Within r²SCAN, aluminium (Al) (Fm-3m) (under a constant hydrostatic tension of 2 GPa, in tension along [100], other stresses relaxed, stress and strain counted from the hydrostatic state) (remark: past the first instability in r2SCAN) is found to have a distance between the Al-Al neighbours that the load stretches most (at 35% tensile strain) of 3.327 Å.
PtAl2 (Fm-3m) (fluorite-type structure, in shear on (001) along [100], other stresses relaxed) was studied in r²SCAN, where its distance between the Al-Al neighbours that the load stretches most (at 0% shear strain) equals 2.949 Å, its distance between the Al-Al neighbours that the load stretches most (at 1.4% shear strain) equals 2.975 Å, its distance between the Al-Al neighbours that the load stretches most (at 3.5% shear strain) equals 3.021 Å, its distance between the Al-Al neighbours that the load stretches most (at 7% shear strain) equals 3.128 Å and its distance between the Al-Al neighbours that the load stretches most (at 8.8% shear strain) equals 3.192 Å.